Simulation summary

Formula	Space group	Case	Method	Remark	Surface energy γ [J/m²]	observed
hexagonal Hf₂TiAl₃ (101̄0) surface	P6₃/mmc	4.6 Å film	DFT-PBEsol	-	1.78	-
Cs2SrPb2Se4	C2/m	(100) surface, 8.3 Å film	BEEF-vdW	doubtful: it includes the strain energy of another functional's geometry	0.15	-
orthorhombic ScAgGa (1 0 0) surface	Immm	6.7 Å film	HISS	doubtful: it includes the strain energy of another functional's geometry	1.49	-
TaPdZn2	P4/mmm	(110) surface, 4.1 Å film	MS-PBEl	doubtful: it includes the strain energy of another functional's geometry	1.64	-
Ni2AuIn	P6mm	(10-10) surface, 5.8 Å film	DFT-r2SCAN	-	1.35	-
trigonal NaFeO₆I (112̄0) surface	P312	7.5 Å film	vdW-DF2	doubtful: it includes the strain energy of another functional's geometry	0.90	-
monoclinic Na₂CuF₄ (0 1 0) surface	P2₁/c	9.2 Å film	DFT-PBEsol	-	0.46	-
Cs2PbZn2S4	C2/m	(010) surface, 8.1 Å film	PBEsol+D3(BJ)	doubtful: it includes the strain energy of another functional's geometry	0.64	-
monoclinic Ca₂Pd₂Ga (0 1 0) surface	C2/c	5.6 Å film	DFT-PBEsol	-	1.08	-
monoclinic Pb₆Se₅Te (0 1 0) surface	C2/m	6.5 Å film	DFT-r2SCAN	-	0.59	-
Au3Cu2	I4/mmm	(110) surface, 4.0 Å film	BEEF-vdW	doubtful: it includes the strain energy of another functional's geometry	0.96	Cu0.4Au0.6 (alloy): mean surface energy = 0.91 J/m² (1123 K)
tetragonal ScRu₄Sn₆ (0 0 1) surface	I4̄2m	14.6 Å film	DFT-r2SCAN	-	1.55	-
orthorhombic ZrTiN (0 1 0) surface	Pmmn	10.3 Å film	DFT-HSE06	doubtful: it includes the strain energy of another functional's geometry	1.83	-
tetragonal Ca₄BiTe₂Br (1 0 0) surface	I4/mmm	6.3 Å film	DFT-HSE06	-	0.30	-
tetragonal SrRuGa (1 0 1) surface	P4/nmm	3.8 Å film	MACE-MPA-0 (machine-learned potential)	-	0.86	-
scheelite-type LuPO₄ (0 0 1) surface	-	13.7 Å film	DFT-PBEsol	-	0.80	-
monoclinic ordered PdGe₀.₅Si₀.₅ (1 0 0) surface	P2₁	14.8 Å film	r2SCAN+rVV10	doubtful: it includes the strain energy of another functional's geometry	0.92	-
cubic Pd₆Zn₂B (1 1 1) surface	Fm3̄m	18.3 Å film	DFT-PBEsol	-	1.50	-
monoclinic Ti₂NiAs (1 0 0) surface	P2₁/m	9.3 Å film	DFT-PBEsol	-	1.90	-
rhombohedral AcOH (101̄0) surface	R3̄m	7.2 Å film	HISS	doubtful: it includes the strain energy of another functional's geometry	1.09	-
SrScSb	P4/nmm	(100) surface, 6.8 Å film	WC	doubtful: it includes the strain energy of another functional's geometry	0.96	-
Sc5Co	C2/m	(100) surface, 10.1 Å film	DFT-r2SCAN	-	1.16	-
tetragonal LaAu₂GaSi (1 0 0) surface	P4/nmm	10.8 Å film	DFT-PBEsol	-	1.26	-
trigonal SrYAu₂Zn₂ (112̄0) surface	P3̄m1	9.1 Å film	HSEsol	doubtful: it includes the strain energy of another functional's geometry	1.08	-